DFT results

| crystal | space group | case | theory | remark | surface energy σ [J/m2] |
|---|---|---|---|---|---|
| (100)-oriented La₃B₂N₄ surface | #71 | 3.6 Å film | N12 | doubtful: it includes the strain energy of another functional's geometry | 0.9 |
| ScZrRuAg | P4mm | (110) surface, 9.0 Å film | hybrid DFT (HSE06) | doubtful: it includes the strain energy of another functional's geometry | 1.5 |
| (112̄0)-oriented TiRhZn surface | #164 | 8.7 Å film | PET-MAD-S 1.6 (machine-learned potential) | - | 1.7 |
| NbV5 | P-3m1 | (10-10) surface, 7.4 Å film | SOGGA | doubtful: it includes the strain energy of another functional's geometry | 3.0 |